formula  case  method  remark  segregation energy from an interstitial site in bulk RuAl (negative if bound) (most stable site) [eV]
interstitial F at the Σ9 (221)[1-10] STGB in RuAl (CsCl type)  one solute atom per 0.80 nm²  RPBE  not checked against measurements  -2.52
interstitial O at the coincidence interface of RuAl(110) with Ti-terminated TiN(111)  one solute atom per 1.64 nm², matched at 13:21 surface cells, rotated by 11.3°, TiN strained by 1.7% and -1.2%  DFT-PBEsol  not checked against measurements; an idealized interface, with no sites tried inside the TiN  -2.33